Formula, Space group, Functional, Remark, Result
AgGe₂Te₃, #71, r2SCAN+rVV10, -, magnetic moment 0.00 μB per atom
BaLaGaO4, P212121, r²SCAN, -, shear modulus 49 GPa; Young's modulus 128 GPa
V₃MoO₆, #146, r2SCAN+U, -, "largest longitudinal piezoelectric strain coefficient 1.6 pC/N; largest longitudinal piezoelectric stress coefficient 0.52 C/m²; largest transverse coefficient e31,f of a clamped film 0.12 C/m²; hydrostatic piezoelectric coefficient 1.9 pC/N; least principal strain coefficient in a field along the polar axis -1.2 pC/N; largest piezoelectric shear coefficient 2.6 pC/N"
CaVF₅, #15, r²SCAN, -, formation energy -3.71 eV per atom
Hf₄FeN₂, #63, r²SCAN, the magnetic order is undecided, largest atomic moment 1.31 μB; magnetisation 0.00 T; size of the spin polarisation at Fermi level 0.00 %; lead of parallel spins over the best other order -3 meV per magnetic atom
AgZnGaS3, C2221, r²SCAN, -, bulk modulus 73 GPa
monoclinic Y₂MoO₆, -, r2SCAN+U, -, density 5.36 g/cm³; energy above competing phases -47 meV/atom
Co₂Ga₂Ge, #164, r2SCAN+rVV10, -, bulk modulus 169 GPa